TASK run on O vacancy near the amorphous SiO2/amorphous InGaZnO4 interface (model 2), site in the amorphous InGaZnO4 film, 5.5 Å off interface 2, bonds to 3 gallium and 1 indium (remark: one site in one model; a metastable level in HSE06; the glass itself may hold the carrier; not converged with the cell's size; the same calculation in HSE06 missed its lab check) finished: (+1/0) charge transition level above the VBM of amorphous InGaZnO4 = 2.21 eV
ωB97X-D3(BJ) run on gaseous GaH3(NH3), name: amminetrihydridogallium finished: center–ligand internuclear distance R(Ga–H) = 1.580 angstrom, Ga-N internuclear distance = 2.154 angstrom, angle H-Ga-H = 118 °, H–Ga–N valence angle = 98 °
r²SCAN run on amorphous In-Ga-Zn oxide (In:Ga:Zn = 2:1:1), O atom (bonded to 3 Ga; 3.34 Å from the defect) at an O vacancy (charge 0; the missing O was bonded to 2 Ga and 1 Zn; nearest metals Ga at 1.4 Å, Ga at 1.5 Å, Zn at 2.1 Å, Ga at 2.8 Å and Ga at 3.7 Å) (remark: such values missed their lab check; a learned potential made the glass) finished: ¹⁷O NMR quadrupolar coupling parameter C_Q = 5.90 MHz, η (EFG) = 0.66
HSE06 run on Y3GaC in Pm-3m, r2SCAN structure (remark: its Fermi surface is small, so slight doping could change this greatly) finished: Fermi velocity averaged over the Fermi surface = 3.27 ×10⁵ m/s
HSE06 ΔSCF on r2SCAN+rVV10 geometries run on gaseous trimethylgallium (GaMe3), C atom (bonded to 3 H and Ga; one of 3 alike), free molecule (remark: its lab check passed, but lacked some of these elements) finished: carbon 1s ionisation energy referred to the vacuum level and calibrated against one measured line = 289.60 eV, ΔBE(C 1s) vs. gas-phase CH4 (reference C bonded to 4 H) = -1.25 eV
HISS run on V_O + 2 F near the a-Al2O3/a-In3GaZn2O8 interface, 5.2 angstroms inside the Al2O3 (amorphous) from interface 1 (remark: one site in one model; shallow levels aren't counted) finished: charge state stable throughout the band gap of amorphous In3GaZn2O8 = 0.00 e
transition-state theory on r2SCAN+rVV10 run on a-SiO2 with a low mass density, one NH3 molecule (remark: not checked against measurements; the glass is a bond-switching model; uncertain by an order of magnitude or more; a real film may be far more permeable; in some cells the top is approximate, as no saddle converged, or what the saddle joins is unconfirmed, or a lower path may be missing, or one of the path's saddles is unconfirmed, so the barrier may be too low) finished: dilute-gas permeability at 200 °C (log10 of the value in mol/(m s Pa), median of 5 cells) = -13.6, dilute-gas permeability at 400 °C (log10 of the value in mol/(m s Pa), median of 5 cells) = -13.8, dilute-gas permeability at 900 °C (log10 of the value in mol/(m s Pa), median of 5 cells) = -13.8
optB88-vdW//rev-vdW-DF2 run on loss of one O atom from adsorbed CCCH(O)O to the Mo(321) surface, leaving CCCHO* and O* (remark: the same calculation in rev-vdW-DF2 missed its lab check) finished: E_TS − E_IS, with the adsorbed reactant as initial state = 0.07 eV
r2SCAN ΔSCF on r2SCAN+rVV10 geometries run on NiAl(110) (clean surface), Cr atom (bonded to 6 C) of intact adsorbed Cr(CO)6, adsorbed at a surface density of 1.08 × 10¹⁴ per cm² (remark: not checked against measurements; at best metastable, as a reacted form is lower; less sure for a transition metal in a compound) finished: E_B(Cr 2p3/2) + Φ(adsorbate-free surface) − E_B(Cr 2p3/2 of Cr bonded to 6 C in gas-phase Cr(CO)6) = -1.90 eV, Cr 2p3/2 BE shift due to initial-state effects, relative to Cr with bonds to 6 C in Cr(CO)6 vapor, with the adsorbate-free surface's WF added = 0.62 eV, relaxation contribution to the Cr 2p3/2 chemical shift relative to Cr bonded to 6 C in the free Cr(CO)6 molecule, after addition of the adsorbate-free substrate's work function = -2.52 eV
r2SCAN+rVV10 run on Ru(0001) with O adatoms occupying one in four hcp hollows in a (2×2) array, reaction NH3 → NH2* + H* (dissociative adsorption), 1.01 nm² supercell finished: ZPE shift of the forward reaction barrier, from the adsorbed state = -0.14 eV, difference in zero-point energy between the transition state and the separated reactants = -0.01 eV, change in zero-point energy on adsorption, before reaction = 0.13 eV, zero-point energy correction to the reaction energy from the separated reactants to the product = 0.06 eV
PBE0-D3(BJ)/SMD//B3LYP-D4 with no outer waters run on ligand substitution [Cd(H2O)7]²⁺ + C2H8N2 ⇄ [Cd(C2H8N2)(H2O)4]²⁺ + 3 H2O in aqueous medium, ligand, in any protonation state: ethylenediamine (remark: the same calculation in ωB97M-V/SMD missed its lab check; the method's mean absolute error on like measurements is 8.8 log units) finished: binding constant expressed as log10 K at 25 °C = 14.0
r2SCAN with semicore states run on amorphous InGaZnO4 of low density (5.53 g/cm³), O atom (bonded to 2 In and 2 Ga at 1.87 to 2.55 Å), defect-free, quenched sample 1 (remark: such values missed their lab check; a learned potential made the glass; the sign means little, as η is near 1) finished: ¹⁷O NMR quadrupolar coupling parameter C_Q = -2.19 MHz
HISS run on monoclinic HfO2 in P21/c, interstitial Ru, net spin 0 μB at charge 0 and 1 μB at charge -1, in a metastable form at charge 0 (remark: a lower electronic state was found; one charge is never the lowest (negative U); the host also self-traps holes; such values missed their lab check) finished: photoluminescence linewidth at 0 K for recombination of a valence-band hole with the defect in charge state -1 = 0.50 eV
HSE06 run on zinc-blende Si0.5Ge0.5 in F-43m, germanium–silicon divacancy (V_Ge–V_Si), an ordered alloy, charge -1, spin 1/2, about C1 symmetry, nucleus: Si with 4 Ge at 2.39 to 2.43 Å, 5.88 Å from the atom with the most spin (remark: the ground state is unsure; sensitive to the k-mesh) finished: net spin within the atom's Voronoi cell = 0.052 electrons, s-orbital spin population in the atom's PAW sphere = 0.003 electrons, p-orbital spin population in the atom's PAW sphere = 0.018 electrons, atomic d spin population ρ_d (PAW sphere) = 0.001 electrons
B3LYP-D4/C-PCM run on second transition state of Si-O bond breaking during aqueous etching of SiO2 with HF (modeled by the Si(OH)3-OSiH3 cluster), 3 further explicit waters, etchant at 1 mol/L, associative path; at this point: H transfer finished: r(Si–O_leaving) = 1.822 angstrom, magnitude of the imaginary frequency ν‡ = 513 cm^-1
B3LYP-D4/C-PCM with 12 explicit outer waters run on FeCl6³⁻ ion in water solution, octahedrally coordinated, sextet spin state finished: average iron–chlorine bond length = 2.448 angstrom, number of hydrogen bonds donated to outer-sphere water molecules = 0.00, hydrogen-bond number N_HB (donor: outer waters, acceptor: solute) = 12
r2SCAN-D4//ωB97X-D3(BJ) run on gas-phase electron-impact dissociative ionization e + VO(NH2)2 → V(NH2)2⁺ + O + 2e (remark: not checked against measurements) finished: thermochemical onset at 0 K = 13.74 eV
optB88-vdW//rev-vdW-DF2 run on an adlayer of CH3O on Si-terminated TaSi2(10-12), 1.53 nm² cell (remark: not checked against measurements; the surface itself rearranges; may be far too high, as forms that rebuild the surface were set aside) finished: average formation energy ΔE_form per adsorbed species at 11.8 adsorbates/nm², with gaseous CH4, H2O and H2 as references = 0.34 eV, average formation energy ΔE_form per adsorbed species at 13.1 adsorbates/nm², with gaseous CH4, H2O and H2 as references = 0.57 eV, average formation energy ΔE_form per adsorbed species at 13.8 adsorbates/nm², with gaseous CH4, H2O and H2 as references = 0.85 eV
r2SCAN-D4//ωB97X-D3(BJ) run on gas-phase dissociative ionization e⁻ + B(OiPr)2 → B(OiPr) + OiPr⁺ (rearranged) + 2 e⁻ (remark: not checked against measurements) finished: thermochemical onset at 0 K = 9.53 eV
PBEsol + Landauer transport run on Cl in the core of the Σ13 (320)[001] STGB in FCC Cu, substitutional solute on the Cu site, 4.34 atoms nm⁻² (remark: the same calculation in r2SCAN missed its lab check on pure metals' clean boundaries; the solute changed the boundary's structure; may not be converged) finished: ΔRA relative to the clean boundary = 0.754 fΩ m², resistance–area product (RA) = 0.869 fΩ m², mean electron reflectance = 50.4 %, areal Landauer conductance = 0.5794 ×10¹⁵ S/m²
HSE06 on r2SCAN+rVV10 geometries run on antipolar orthorhombic (Pbca) ZrO2 with Y on 12.5% of the cation sites, Ti on 6.25% of the cation sites and compensating vacancies on 3.12% of the O sites, stress-free, one quasi-random Zr26Y4Ti2O62 cell (remark: not checked against measurements; the polar phase is strongly distorted) finished: ΔE vs. Pca2_1 = -2.0 meV per formula unit
rev-vdW-DF2//r2SCAN+rVV10 run on hydrogen-covered silicon (001)-2×1 surface with its in-plane lattice parameter changed by −1.5%, reaction H* + H* → H2(g) (recombinative desorption) with one atom from each of two neighbouring top atoms that aren't dimerised (SiH-H and SiH-H), 2.29 nm² supercell (remark: r2SCAN+rVV10 missed its lab check on barriers; a lower path may exist) finished: activation energy = 2.57 eV, E_a,rev (from adsorbed products) = 2.49 eV
r²SCAN run on excess carbon atom in a-WSi2, in one cell, at the highest saddle of the easiest endless path, with nearby atoms Si 1.84, Si 1.85, Si 1.89, Si 2.33, W 2.58 Å away (remark: a learned potential made the glass) finished: AIM charge of C = -2.43 e, approximate partial molar volume of carbon (per atom) = 8.6 Å^3, displacement of the most displaced host atom (Si) = 0.67 angstrom
r2SCAN with semicore states run on amorphous In-Ga oxide (In:Ga = 3:1), Ga atom (bonded to 5 O at 1.87 to 2.26 Å), defect-free, quenched sample 1 (remark: such values missed their lab check; a learned potential made the glass) finished: ⁷¹Ga quadrupolar coupling constant C_Q = -7.6 MHz